{"compound": "FeMnTi2", "space_group": "P4/mmm", "method": "r²SCAN", "CIELAB lightness L*": 73, "CIE a*": 1, "b* (CIELAB color)": -2, "chroma C*": 2}
{"compound": "CaLaCoNbO6", "space_group": "Pc", "method": "r2SCAN+U", "average Bader volume per Ca atom [Å³]": 11.8, "average Bader volume per La atom [Å³]": 17.5, "average Bader volume per Co atom [Å³]": 9.0, "average Bader volume per Nb atom [Å³]": 8.7, "average Bader volume per O atom [Å³]": 12.9}
{"compound": "F12Ge5", "space_group": "P21/c", "method": "r²SCAN", "shortest Ge–F bond length [Å]": 1.76}
{"compound": "AgAl4Ga", "space_group": "P21/m", "method": "r²SCAN", "ε_2^inter(0.5 eV)": 207, "ε_2^inter(0.75 eV)": 135, "ε_2^inter(1 eV)": 75, "ε_2^inter(1.25 eV)": 55, "ε_2^inter(1.5 eV)": 40, "ε_2^inter(2 eV)": 25}